First-principles data

Compound  Symmetry  System  Theory  Remark  Result  lab value
(001)-oriented Ir₂LaMg₄ surface  P4₂/mnm, #136  10.0 Å thick film  DFT-PBEsol  -  specific surface energy 1.31 J m⁻²  -
(112̄0)-oriented KFrI₂ surface  R3̄m, #166  13.0 Å thick film  hybrid DFT (HSE06)  -  calculated bandgap 4.16 eV  -
SrZnSbF  P4/nmm  neutral Zn interstitial, 32-atom cell, from the pure elements  DFT (LDA)  doubtful: it includes the strain energy of another functional's geometry  formation energy 1.84 eV  -
InSnSbTe₄  R3m, #160  sheet, N = 2 layers  rev-vdW-DF2  -  nearest-neighbor distance averaged over all atoms 3.042 Å; thickness d from the bottommost to the topmost atom 24.52 Å; mean spacing of neighbouring layers 13.64 Å  -
ZnCa₂NAs  P2₁/m, #11  -  M06-2X  -  calculated bandgap 3.81 eV  -
ordered W₀.₆₂₅Mo₀.₃₇₅  P4/mmm, #123  neutral W monovacancy (site 2 of 3), 32-atom simulation cell  HISS  -  average DOS within approximately ±0.4 eV of the Fermi level 0.396 states/eV per atom  -
PtGeS  Pca21  (100) surface, 11.7 Å film  N12-SX  -  calculated bandgap 0.45 eV  -
(112̄0)-oriented Cd₂MgSe₂Te surface  P3m1, #156  4.4 Å thick film  WC  -  CBM depth below vacuum 3.34 eV  -
RhCuF₆  R3̄, #148  neutral H interstitial, 32-atom simulation cell  hybrid DFT (HSE06)  doubtful  calculated widest gap in the density of states around E_F 1.673 eV  -
(010)-oriented cotunnite-type MnF₂ surface  -  10.5 Å thick film  N12  not the ground state; doubtful: it includes the strain energy of another functional's geometry  specific surface energy 0.10 J m⁻²  -
sulvanite-type VCu₃Te₄  -  -  r2SCAN+D3(BJ)  -  calculated widest gap in the density of states around E_F 0.737 eV; calculated energy gap between occupied and unoccupied states 0.737 eV  -
WTi₄  P2₁/m, #11  -  SevenNet-0 (machine-learned potential)  -  heat of formation -0.12 eV atom⁻¹  -
Sn₃Ge₃Se₂Te₄  P1, #1  Al substituting for Ge (site 3 of 3), 1/6 substitution  optB88-vdW  doubtful: it includes the strain energy of another functional's geometry  substitution energy E_sub -0.06 eV  -
fluorite-type Al₂Pt  -  Hg substituting for Al, 1/16 substitution  WC  doubtful: it includes the strain energy of another functional's geometry  substitution energy E_sub 1.57 eV  -
Zn₂Pd₂Cu₂Ca  Imm2, #44  -  optB88-vdW  doubtful: it includes the strain energy of another functional's geometry  ΔE_mix vs. I4/mmm CaCu₄Zn₂ and I4/mmm CaPd₄Zn₂ -52.16 meV per atom  -
ordered Mg₀.₄Zn₀.₂Cd₀.₄O  Cm, #8  -  PBEsol+D3(BJ)  -  calculated bandgap 0.81 eV  -
(100)-oriented NiIrBaAs₂ surface  I4̄m2, #119  8.0 Å thick film  rev-vdW-DF2  -  E_vac − E_F 3.63 eV  -
Zr₅C₃Sn₂  P1̄, #2  -  DFT-PBEsol  -  average DOS within approximately ±0.4 eV of the Fermi level 0.297 states/eV per atom  -
Ca4Al6O13  I-43m  In substituting for Ca, 1 in 8  rSCAN  -  total magnetic moment per cell 1 Bohr magnetons; max. atomic spin moment m_s 0.299 Bohr magnetons  -
Pd₂Ta₃  I4/mmm, #139  neutral Ta monovacancy (next to 5 Pd and 9 Ta), 25-atom simulation cell  rSCAN  -  average DOS within approximately ±0.4 eV of the Fermi level 0.746 states/eV per atom  -
Cd2Zn2SeTe3  P3m1  Sb substituting for Te (site 2 of 3), 1 in 12  DFT (r2SCAN)  -  cell length a 4.362 Å; c 14.65 Å; average bond length at the dopant site (4 nearest neighbors) 2.708 Å; per-atom volume change ΔV/V_0 -0.450 %  -
ReLi₂O₃  R3̄c, #167  Cr substituting for Re, 1/8 substitution  r2SCAN+rVV10  -  substitution energy E_sub -3.53 eV  -
w-BN  P6₃mc, #186  Pt substituting for B, 1/24 substitution  DFT-PBEsol  -  calculated widest gap in the density of states around E_F 2.571 eV; calculated energy gap between occupied and unoccupied states 0.000 eV  undoped BN (hexagonal, P63/mmc): band gap = 6.4 eV (approximate)
InZrY₂O  P4/mmm, #123  -  optB88-vdW  -  average DOS within approximately ±0.4 eV of the Fermi level 0.702 states/eV per atom  -